First-principles data

pyrite-type ruthenium disulphide (Pa$\bar{3}$, no. 205), (001) face, film thickness 8.4 Å by DFT (PBEsol) -> ionization potential 5.04 eV
InTe, sheet by HSE03 -> ionization potential 5.38 eV
PbCdSnTe$_3$ (P3m1, no. 156), (11$\bar{2}$0) face, film thickness 6.6 Å by AM05 (remark: doubtful: the cell's symmetry or starting geometry may have kept it from a lower structure) -> ionization potential 4.61 eV
In$_3$PAsSb (Imm2, no. 44), (100) face, film thickness 6.5 Å by DFT (PBE) -> ionization potential 4.66 eV